Simulation summary

Task: estimate the r2SCAN ΔSCF result for Ga on Si's site next to S on Si's site in diamond cubic Si (space group Fd-3m) (charge +1, atom: S with 3 Si at 2.36 Å and 1 Ga at 2.64 Å, part of the defect) (remark: such values missed their lab check, which had only other elements; one k-point can split like atoms by about 0.3 eV).
Answer: initial-state term of ΔEB(S 2p) (reference: S on the Si site, defect charge 0) 0.64 eV